Computed values

[DFT-r2SCAN] Sc3SnO (P4/mbm): electronic density of states N(E_F) with SO coupling = 0.60 per eV per atom
[r2SCAN+rVV10] Rb2Sc2Sb2O (I4/mmm): electronic density of states N(E_F) with SO coupling = 0.007 per eV per atom
[DFT-r2SCAN] intermetallic MnAuZn6 (#123): electronic density of states N(E_F) with SO coupling = 0.26 per eV per atom
[DFT-r2SCAN] intermetallic Hf3Zn4Al2 (#12): electronic density of states N(E_F) with SO coupling = 0.38 per eV per atom, E_coh with spin-orbit coupling = 3.83 eV atom⁻¹
[r2SCAN+rVV10] BaSnTe2F (#129): electronic density of states N(E_F) with SO coupling = 0.45 per eV per atom
[DFT-r2SCAN] Y4PtSe2S (P2/m): electronic density of states N(E_F) with SO coupling = 0.53 per eV per atom
[DFT-r2SCAN] intermetallic CoIrGaAl (#216): electronic density of states N(E_F) with SO coupling = 0.24 per eV per atom
[DFT-r2SCAN] InTa2S4 (indium tantalum sulfide) (#44): electronic density of states N(E_F) with SO coupling = 0.31 per eV per atom
[DFT-r2SCAN] intermetallic MoIr2Pt (#40): electronic density of states N(E_F) with SO coupling = 0.72 per eV per atom
[DFT-r2SCAN] La4CTe (#15): electronic density of states N(E_F) with SO coupling = 0.71 per eV per atom
[DFT-r2SCAN] TlAg2MnS4 (thallium silver manganese sulfide) (#121): electronic density of states N(E_F) with SO coupling = 0.26 per eV per atom
[r2SCAN+rVV10] antiperovskite Sr3SnO (Pm-3m): electronic density of states N(E_F) with SO coupling = 0.003 per eV per atom